triclinic RuSi4P4 in P1, no. 1, absolute temperature 600 K by r2SCAN => frequency at 50% cumulative lattice thermal conductivity 96 cm-1, frequency at 90% cumulative lattice thermal conductivity 183 cm-1
YAl3Cl12 in P3112 by r²SCAN+rVV10 => phonon cut-off frequency ν_max 593 cm-1, highest Γ-point LO phonon wavenumber 590 cm-1
cubic thallium hexachloroplatinate in Fm-3m, no. 225, absolute temperature 300 K by r²SCAN+rVV10 => third-order anharmonic force in classically sampled thermal configurations as a percent of the harmonic force 17, four-phonon percentage of the total scattering rate of heat-carrying phonons 34, coherence contribution to lattice thermal conductivity in percent 19
Hf3ZrO8 in P-1, electrons by HSE06 + SOC => thermopower at 600 K for a doping level of 1e+18 cm⁻³ -674 uV/K, thermopower at 600 K for a doping level of 1e+19 cm⁻³ -476 uV/K, thermopower at 600 K for a doping level of 1e+20 cm⁻³ -282 uV/K, thermopower at 600 K for a doping level of 1e+21 cm⁻³ -113 uV/K
orthorhombic BaGa2O3S in Imm2, no. 44 by r2SCAN => rms atomic displacement of barium per Cartesian direction at 0 K 0.040 Å, rms atomic displacement of gallium per Cartesian direction at 0 K 0.040 Å, rms atomic displacement of oxygen per Cartesian direction at 0 K 0.063 Å, rms atomic displacement of sulfur per Cartesian direction at 0 K 0.051 Å
orthorhombic Sb2TeS5 in Cmcm, no. 63 by r²SCAN+rVV10 => minimum tellurium–sulfur bond distance d_min 2.36 Å, minimum antimony–sulfur bond distance d_min 2.46 Å
monoclinic CsHg2Br5 in P21/m, no. 11 by HSE06 => electronic contribution to the dielectric constant 3.76, refractive index 1.94, n_max − n_min 0.206, reflectance in the transparent region below the gap 0.102, electronic polarizability volume 30.8 Å³ per formula unit
hexagonal La4VOSe6 in P63mc, no. 186, absolute temperature 300 K by r2SCAN => κph 0.79 W m⁻¹ K⁻¹, lattice thermal conductivity κ_pure of isotopically pure material 0.79 W m⁻¹ K⁻¹, κ_lat (grain size 100 nm) 0.68 W m⁻¹ K⁻¹, thermal diffusivity of the lattice 0.49 mm²/s, volumetric heat capacity at constant volume 1.61 MJ/(m³ K), mode-heat-capacity-weighted average anharmonic linewidth as a percentage of frequency 3.4
orthorhombic BaSnSi2O6 in Cmcm, no. 63, mobile holes (h⁺) by HSE06 + SOC (remark: The holes are so heavy that they may hop rather than move in bands, which the calculation assumes) => thermopower at room temperature for a doping level of 1e+18 cm⁻³ 733 uV/K, thermopower at room temperature for a doping level of 1e+19 cm⁻³ 535 uV/K, thermopower at room temperature for a doping level of 1e+20 cm⁻³ 337 uV/K, thermopower at room temperature for a doping level of 1e+21 cm⁻³ 142 uV/K
trigonal Sr3Ga3Ge2SbO14 in P321, no. 150 by r2SCAN => rms atomic displacement of strontium per Cartesian direction at 298 K 0.087 Å, rms atomic displacement of gallium per Cartesian direction at 298 K 0.075 Å, rms atomic displacement of germanium per Cartesian direction at 298 K 0.074 Å, rms atomic displacement of antimony per Cartesian direction at 298 K 0.067 Å, rms atomic displacement of oxygen per Cartesian direction at 298 K 0.099 Å
cubic NaWO3 in Pm-3m, no. 221 by r²SCAN+U => W-projected spin moment magnitude from a calculation with spin-orbit coupling 0.27 μ_B
ZnIn2TiO6 in R3 by HSE06 => electronic contribution to the dielectric constant 4.45, refractive index 2.11, n_max − n_min 0.106, reflectance in the transparent region below the gap 0.127, electronic polarizability volume 14.8 Å³ per formula unit